First-principles data

cubic NaYPdSn (F-43m, cubic) was studied in r2SCAN, where its net magnetic moment μ equals 0.0 Bohr magnetons per atom.
InSnTeI (Pmn21) was studied in r2SCAN+rVV10, where its net magnetic moment μ equals 0.0 Bohr magnetons per atom.
Within PBEsol, BaPd2Ge2 (I4/mmm) is found to have a net magnetic moment μ of 0.0 Bohr magnetons per atom.
orthorhombic BaHgIn (Imm2, orthorhombic) was studied in r2SCAN, where its net magnetic moment μ equals 0.0 Bohr magnetons per atom.